{"formula": "diffusion of the interstitial O along the coincidence interface of Si-terminated CoSi2(111) with Ru(0001)", "case": "matched at 7:13 surface cells, rotated by 5.2°, Ru strained by 2% and 2%", "xc": "RPBE", "remark": "the same calculation in r2SCAN missed its lab check; an idealized interface", "segregation energy referenced to the identical defect in bulk CoSi2 (negative values favor segregation) [eV]": -0.81}
{"formula": "diffusion of the Si self-interstitial along the coincidence interface of Si-terminated CoSi2(111) with Ta-terminated WC-type TaN(0001)", "case": "matched at 7:12 surface cells, rotated by 10.9°, TaN strained by -2.2% and -2.2%", "xc": "DFT-PBEsol", "remark": "the same calculation in r2SCAN missed its lab check; an idealized interface; may depend on the cell's width; the defect's lowest form includes an antisite, and might come apart", "segregation energy referenced to the identical defect in bulk CoSi2 (negative values favor segregation) [eV]": -0.61}